Computed values

hafnium nitride bromide (HfNBr), neutral point defect V$_\text{Hf}$ in a sheet, supercell of 24 atoms / DFT (PBEsol) / thickness d from the bottommost to the topmost atom: 6.104 Å / mean outward displacement of first-shell atoms from the defect site: 0.111 Å / maximum atomic displacement in the host lattice: 0.585 Å
tungsten disulfide (WS$_2$), vanadium substitutional on W in a sheet, 8.33% V substitution / DFT (PBEsol) / thickness d from the bottommost to the topmost atom: 3.129 Å / average nearest-neighbor distance at the 6-coordinate dopant site: 2.345 Å / change in the in-plane area per atom: 0.154 %
InS, P substituting for S in a sheet, 5.56% P / DFT (PBEsol) / thickness d from the bottommost to the topmost atom: 5.167 Å / average nearest-neighbor distance at the 3-coordinate dopant site: 2.488 Å / change in the in-plane area per atom: 1.222 %
HfSSe, neutral point defect V$_\text{Se}$ in a sheet, supercell of 36 atoms / DFT (LDA) / thickness d from the bottommost to the topmost atom: 3.204 Å / mean outward displacement of first-shell atoms from the defect site: 0.354 Å / maximum atomic displacement in the host lattice: 0.356 Å
Ga2SeS, neutral Ga vacancy (next to 1 Ga and 3 S) in a sheet, 36-atom cell / DFT (PBEsol) / thickness d from the bottommost to the topmost atom: 4.845 Å / mean outward displacement of first-shell atoms from the defect site: -0.617 Å / maximum atomic displacement in the host lattice: 1.356 Å
gallium selenide (GaSe), point defect Hg$_\text{Ga}$ in a sheet, in-plane strain ε$_{xx}$ = ε$_{yy}$ = -1%, 5.56% Hg / DFT (PBEsol) / thickness d from the bottommost to the topmost atom: 4.924 Å / average nearest-neighbor distance at the 4-coordinate dopant site: 2.611 Å / change in the in-plane area per atom: 0.000 %
tin diselenide (SnSe$_2$), neutral point defect V$_\text{Sn}$ in a sheet, 36-atom simulation cell, biaxially strained in-plane by +0.5% / DFT (PBE) / thickness d from the bottommost to the topmost atom: 4.235 Å / mean outward displacement of first-shell atoms from the defect site: -0.258 Å / maximum atomic displacement in the host lattice: 0.762 Å
gallium telluride (GaTe), neutral point defect V$_\text{Ga}$ (site 3 of 3) in a sheet, supercell of 36 atoms / DFT (PBE) / thickness d from the bottommost to the topmost atom: 5.456 Å / mean outward displacement of first-shell atoms from the defect site: 0.250 Å / maximum atomic displacement in the host lattice: 0.560 Å
WPCl, neutral point defect W$_\text{P}$ in a sheet, supercell of 36 atoms / DFT (PBEsol) / thickness d from the bottommost to the topmost atom: 3.535 Å / mean outward displacement of first-shell atoms from the defect site: -0.008 Å / maximum atomic displacement in the host lattice: 0.134 Å
SnSSe, neutral point defect V$_\text{Sn}$ (next to 4 S and 2 Se) in a sheet, supercell of 27 atoms / DFT (PBEsol) / thickness d from the bottommost to the topmost atom: 4.124 Å / mean outward displacement of first-shell atoms from the defect site: 0.349 Å / maximum atomic displacement in the host lattice: 1.335 Å
molybdenum disulphide (MoS$_2$), point defect I$_\text{S}$ in a sheet, 4.17% I substitution / DFT (r2SCAN) / thickness d from the bottommost to the topmost atom: 3.676 Å / average nearest-neighbor distance at the 3-coordinate dopant site: 2.820 Å / change in the in-plane area per atom: 1.361 %
tin disulfide (SnS$_2$), neutral point defect V$_\text{S}$ in a sheet, supercell of 36 atoms / DFT (PBE) / thickness d from the bottommost to the topmost atom: 3.374 Å / mean outward displacement of first-shell atoms from the defect site: 0.113 Å / maximum atomic displacement in the host lattice: 0.588 Å
In3Ga3S2Se4, Cl substituting for S (next to 2 Ga and 1 In) in a sheet, 25% Cl / DFT (PBEsol) / thickness d from the bottommost to the topmost atom: 5.211 Å / average nearest-neighbor distance at the 3-coordinate dopant site: 2.628 Å / change in the in-plane area per atom: 2.296 %
InSb3Te6, neutral Te-on-Sb antisite (site 1 of 3) in a sheet, 20-atom cell / DFT (PBEsol) / thickness d from the bottommost to the topmost atom: 7.276 Å / mean outward displacement of first-shell atoms from the defect site: 0.022 Å / maximum atomic displacement in the host lattice: 0.092 Å
MnBi$_2$Te$_4$, neutral point defect V$_\text{Mn}$ in a sheet, 28-atom simulation cell, biaxially strained in-plane by +0.8% / DFT (PBEsol) / thickness d from the bottommost to the topmost atom: 10.67 Å / mean outward displacement of first-shell atoms from the defect site: 0.027 Å / maximum atomic displacement in the host lattice: 0.240 Å
tungsten ditelluride (WTe$_2$), point defect Ta$_\text{W}$ in a sheet, 8.33% Ta substitution / DFT (PBEsol) / thickness d from the bottommost to the topmost atom: 3.661 Å / average nearest-neighbor distance at the 6-coordinate dopant site: 2.751 Å / change in the in-plane area per atom: 0.551 %
TiSSe, point defect Br$_\text{Se}$ in a sheet, 25% Br substitution / DFT (PBEsol) / thickness d from the bottommost to the topmost atom: 3.060 Å / average nearest-neighbor distance at the 3-coordinate dopant site: 2.629 Å / change in the in-plane area per atom: 0.812 %
platinum diselenide (PtSe$_2$), neutral point defect V$_\text{Pt}$ in a sheet, supercell of 36 atoms / DFT (PBEsol) / thickness d from the bottommost to the topmost atom: 3.612 Å / mean outward displacement of first-shell atoms from the defect site: -0.107 Å / maximum atomic displacement in the host lattice: 0.626 Å
BiSbTe$_3$, point defect Pb$_\text{Sb}$ in a sheet, in-plane strain ε$_{xx}$ = ε$_{yy}$ = +3%, 14.3% Pb / DFT (LDA) / thickness d from the bottommost to the topmost atom: 7.192 Å / average nearest-neighbor distance at the 6-coordinate dopant site: 3.206 Å / change in the in-plane area per atom: 0.000 %
HfZrSeS3O2, As substituting for O (next to 1 S) in a sheet, under -2% of biaxial strain in its plane, 12.5% As / DFT (PBE) / thickness d from the bottommost to the topmost atom: 6.469 Å / mean shortest interatomic distance from the doping site: 2.264 Å / change in the in-plane area per atom: 0.000 %
lead(II) bromide (PbBr$_2$), point defect Sb$_\text{Pb}$ in a sheet, 25% Sb substitution / DFT (PBE) / thickness d from the bottommost to the topmost atom: 3.633 Å / average nearest-neighbor distance at the 6-coordinate dopant site: 3.105 Å / change in the in-plane area per atom: 1.149 %
lutetium dihydride (LuH$_2$), (111) slab, approximately 14 Å thick, with Br on the outermost H sites / DFT (PBE) / thickness d from the bottommost to the topmost atom: 15.24 Å / nearest-neighbour separation between a substitutional atom and the host film: 2.809 Å
BN, neutral N vacancy in a sheet, 32-atom cell / DFT (r2SCAN) / thickness d from the bottommost to the topmost atom: 0.000 Å / mean outward displacement of first-shell atoms from the defect site: -0.102 Å / maximum atomic displacement in the host lattice: 0.102 Å
AlGa$_5$Se$_3$S$_3$, neutral point defect Se$_\text{Ga}$ (next to 1 Al, 2 S and 1 Se) in a sheet, supercell of 36 atoms / DFT (PBEsol) / thickness d from the bottommost to the topmost atom: 3.816 Å / mean outward displacement of first-shell atoms from the defect site: 0.193 Å / maximum atomic displacement in the host lattice: 0.619 Å
SnGeSb4Se8, As substituting for Se (site 4 of 8) in a sheet, 6.25% As / DFT (PBE) / thickness d from the bottommost to the topmost atom: 10.72 Å / average nearest-neighbor distance at the 3-coordinate dopant site: 2.781 Å / change in the in-plane area per atom: -1.044 %
niobium diselenide (NbSe$_2$), neutral point defect V$_\text{Nb}$ in a sheet, supercell of 36 atoms / DFT (PBEsol) / thickness d from the bottommost to the topmost atom: 3.453 Å / mean outward displacement of first-shell atoms from the defect site: 0.029 Å / maximum atomic displacement in the host lattice: 0.106 Å
BiMoN3, C substituting for N (1-fold site) in a sheet, 16.7% C / DFT (PBE) / thickness d from the bottommost to the topmost atom: 3.556 Å / mean shortest interatomic distance from the doping site: 1.764 Å / change in the in-plane area per atom: -0.073 %
Mg$_2$SnBr$_6$, neutral point defect Sn$_\text{Mg}$ in a sheet, supercell of 27 atoms / DFT (PBE) / thickness d from the bottommost to the topmost atom: 3.565 Å / mean outward displacement of first-shell atoms from the defect site: 0.268 Å / maximum atomic displacement in the host lattice: 0.553 Å
H2NiO2 in P-3m1, sheet, 2 layers / rev-vdW-DF2 / thickness d from the bottommost to the topmost atom: 8.447 Å / average spacing between adjacent layers: 4.495 Å
Sb2SeTe2, neutral Te vacancy in a sheet, 35-atom cell / DFT (PBEsol) / thickness d from the bottommost to the topmost atom: 6.995 Å / mean outward displacement of first-shell atoms from the defect site: -0.123 Å / maximum atomic displacement in the host lattice: 0.165 Å
Bi2In2As3Br3, neutral Br vacancy (site 3 of 3) in a sheet, 20-atom cell / rVV10 / thickness d from the bottommost to the topmost atom: 8.357 Å / mean outward displacement of first-shell atoms from the defect site: -1.107 Å / maximum atomic displacement in the host lattice: 1.573 Å
vanadium diselenide (VSe$_2$), point defect Nb$_\text{V}$ in a sheet, in-plane strain ε$_{xx}$ = ε$_{yy}$ = +1.5%, 14.3% Nb / DFT (PBEsol) (remark: not the ground state) / thickness d from the bottommost to the topmost atom: 3.212 Å / average nearest-neighbor distance at the 6-coordinate dopant site: 2.560 Å / change in the in-plane area per atom: 0.000 %